DFT results

trigonal Nb18Ti5MnO36 (space group P3) | r2SCAN+U | mass per unit volume: 5.34 g cm⁻³ | energy above the convex hull of competing phases: 26 meV per atom
FeAsTe (space group P21/c) | r²SCAN | mass per unit volume: 7.98 g cm⁻³ | energy above the convex hull of competing phases: -4 meV per atom | cohesive energy of the solid: 3.38 eV per atom [measured: density 7.98 g/cm³ (arsenopyrite type, 298 K, X-ray density)]
Ti2PdCu2 (space group Immm), no spin | r²SCAN | mass per unit volume: 7.80 g cm⁻³ | cohesive energy of the solid: 4.49 eV per atom | density of states at the Fermi level: 0.74 per eV per atom
orthorhombic GaCo2Y2 (space group Immm), no spin | r²SCAN | mass per unit volume: 6.70 g cm⁻³ | cohesive energy of the solid: 4.37 eV per atom | density of states at the Fermi level: 0.896 per eV per atom
trigonal VTiSiC (space group P-3m1) | r²SCAN | mass per unit volume: 4.80 g cm⁻³ | energy above the convex hull of competing phases: 66 meV per atom | cohesive energy of the solid: 6.12 eV per atom | density of states at the Fermi level: 0.38 per eV per atom
tetragonal CuLi3O3 (space group P4_2/mnm) | r2SCAN+rVV10 | mass per unit volume: 3.33 g cm⁻³ | energy above the convex hull of competing phases: -33 meV per atom | cohesive energy of the solid: 4.15 eV per atom [measured: density 3.17 g/cm³ (Li3AuO3 type, powder)]
tetragonal Pd2DySi2 (space group I4/mmm) | r²SCAN | mass per unit volume: 8.49 g cm⁻³ | energy above the convex hull of competing phases: -68 meV per atom | density of states at the Fermi level: 0.42 per eV per atom
stannite GaZn2CuSe4 | r²SCAN | mass per unit volume: 5.41 g cm⁻³ | energy above the convex hull of competing phases: 4 meV per atom | cohesive energy of the solid: 3.18 eV per atom